Calculated properties

silicon, substitutional Ni dopant (NiSi), charge -2, spin 1, about C3v symmetry, nucleus: Ni with 4 Si at 2.25 to 2.26 Å, part of the defect and with the most spin
functional: r2SCAN on HSE06 geometries
Voronoi spin population of the atom: 0.850 electrons